Computed values

Q: What does r2SCAN give for an O atom (bonded to 1 In and 2 Ga; 3.25 Å from the defect) at an O vacancy holding one H (charge -1; as H on metal; the missing O was bonded to 2 In and 1 Ga; nearest metals In at 1.6 Å, In at 2.0 Å, In at 2.9 Å, In at 3.5 Å and Ga at 3.5 Å) in low-density a-InGaZnO4 model with ρ = 5.24 g·cm⁻³ (remark: such values missed their lab check; a learned potential made the glass; metals trap two of the electrons, and in HSE06 such forms are almost never as stable as charge +1)?
A: The nuclear quadrupole coupling constant C_Q of ¹⁷O is 5.31 MHz and the asymmetry parameter of the nuclear quadrupole interaction is 0.19.

Q: What does HSE06 on r²SCAN geometries give for an O atom (bonded to 3 Ga and 1 Zn at 1.90 to 2.16 Å) in non-crystalline Ga-Zn oxide of metal composition Ga:Zn = 2:1 (sample 2, generated by quenching, no defect introduced) (remark: such values missed their lab check; a learned potential made the glass)?
A: The nuclear quadrupole coupling constant C_Q of ¹⁷O is -1.97 MHz.

Q: What does LAK on r²SCAN geometries give for an O atom (bonded to 2 Ga and 2 Zn at 1.84 to 2.24 Å) in amorphous In-Ga-Zn oxide (In:Ga:Zn = 1:1:2) (defect-free, quenched sample 4) (remark: such values missed their lab check; a learned potential made the glass)?
A: The nuclear quadrupole coupling constant C_Q of ¹⁷O is -2.96 MHz.

Q: What does r2SCAN give for an O atom (bonded to 4 Ga; 2.38 Å from the defect) at an O vacancy holding two H (charge +2; as one H on metal and a hydroxyl; the missing O was bonded to 3 Ga; nearest metals Ga at 1.8 Å, Ga at 1.9 Å, Ga at 2.2 Å, Ga at 2.8 Å and Ga at 2.9 Å) in amorphous Ga2O3 (remark: such values missed their lab check; a learned potential made the glass)?
A: The nuclear quadrupole coupling constant C_Q of ¹⁷O is 3.78 MHz and the asymmetry parameter of the nuclear quadrupole interaction is 0.35.

Task: estimate the r2SCAN result for an O atom (bonded to 4 In at 2.10 to 2.21 Å) in non-crystalline In-Ga oxide of metal composition In:Ga = 3:1 (sample 2, generated by quenching, no defect introduced) (remark: such values missed their lab check; a learned potential made the glass).
Answer: nuclear quadrupole coupling constant C_Q of ¹⁷O 1.48 MHz and asymmetry parameter of the nuclear quadrupole interaction 0.32

Task: estimate the LAK on r²SCAN geometries result for an O atom (bonded to 1 Ga and 3 Zn; 3.23 Å from the defect) at an O vacancy (charge 0; the missing O was bonded to 1 Ga and 3 Zn; nearest metals Ga at 1.6 Å, Zn at 1.6 Å, Zn at 1.9 Å, Zn at 2.5 Å and Zn at 3.3 Å) in amorphous In-Ga-Zn oxide (In:Ga:Zn = 1:3:6) (remark: such values missed their lab check; a learned potential made the glass; the sign means little, as η is near 1).
Answer: nuclear quadrupole coupling constant C_Q of ¹⁷O 3.21 MHz

Task: estimate the LAK on r²SCAN geometries result for an O atom (bonded to 2 In, 1 Ga and 1 Zn at 1.89 to 2.43 Å) in non-crystalline In–Ga–Zn oxide with [In]:[Ga]:[Zn] = 2:1:1 (sample 2, generated by quenching, no defect introduced) (remark: such values missed their lab check; a learned potential made the glass).
Answer: nuclear quadrupole coupling constant C_Q of ¹⁷O -1.85 MHz

Q: What does LAK on r²SCAN geometries give for an O atom (bonded to 2 Ga and 2 Zn; 3.46 Å from the defect) at an O vacancy holding one H (charge +1; as H on metal; the missing O was bonded to 2 In and 1 Ga; nearest metals Ga at 1.8 Å, In at 2.1 Å, In at 2.2 Å, Ga at 3.1 Å and Ga at 3.2 Å) in non-crystalline In–Ga–Zn oxide with [In]:[Ga]:[Zn] = 1:3:2 (remark: such values missed their lab check; a learned potential made the glass)?
A: The nuclear quadrupole coupling constant C_Q of ¹⁷O is -1.97 MHz.

Q: What does r2SCAN give for an O atom (bonded to 2 In and 1 Ga at 1.87 to 2.12 Å) in amorphous In-Ga-Zn oxide (In:Ga:Zn = 3:1:2) (defect-free, quenched sample 6) (remark: such values missed their lab check; a learned potential made the glass)?
A: The nuclear quadrupole coupling constant C_Q of ¹⁷O is 4.63 MHz and the asymmetry parameter of the nuclear quadrupole interaction is 0.21.

Q: What does LAK on r²SCAN geometries give for an O atom (bonded to 2 Ga and 1 Zn; 3.44 Å from the defect) at an O vacancy holding two H (charge +2; as one H on metal and a hydroxyl; the missing O was bonded to 2 Ga and 1 Zn; nearest metals Ga at 1.4 Å, Zn at 1.9 Å, Ga at 2.3 Å, Zn at 3.6 Å and Zn at 3.6 Å) in non-crystalline Ga-Zn oxide of metal composition Ga:Zn = 1:5 (remark: such values missed their lab check; a learned potential made the glass; includes a lasting rearrangement of the glass)?
A: The nuclear quadrupole coupling constant C_Q of ¹⁷O is 5.47 MHz.

Task: estimate the r2SCAN result for an O atom (bonded to 3 In; 2.92 Å from the defect) at interstitial H (charge -1; as a hydroxyl; nearest metals In at 2.7 Å, In at 2.7 Å, In at 2.8 Å, In at 3.0 Å and In at 3.1 Å) in non-crystalline In2O3 (remark: such values missed their lab check; a learned potential made the glass; it may ionize in a larger cell; metals trap two of the electrons, and in HSE06 such forms are almost never as stable as charge +1).
Answer: nuclear quadrupole coupling constant C_Q of ¹⁷O 4.02 MHz and asymmetry parameter of the nuclear quadrupole interaction 0.57

Q: What does HSE06 on r²SCAN geometries give for an O atom (bonded to 1 Ga and 2 Zn at 1.84 to 2.09 Å) in non-crystalline In–Ga–Zn oxide with [In]:[Ga]:[Zn] = 2:1:3 (sample 2, generated by quenching, no defect introduced) (remark: such values missed their lab check; a learned potential made the glass)?
A: The nuclear quadrupole coupling constant C_Q of ¹⁷O is -3.56 MHz.